Computed values

Formula; Symmetry; Theory; Result
PdPtSb; Pnma; DFT (r2SCAN); "5p-projected electron count per Sb site in the occupied bands 3.2; mean energy of the filled antimony 5p states measured from the Fermi level -4.58 eV"
C18H17Cl2NO5; P1; r2SCAN+rVV10; "2p-projected electron count per N site in the occupied bands 1.8; VBM-referenced center of mass of the occupied N 2p partial DOS -8.38 eV; 3p-projected electron count per Cl site in the occupied bands 5.1; VBM-referenced center of mass of the occupied Cl 3p partial DOS -2.97 eV"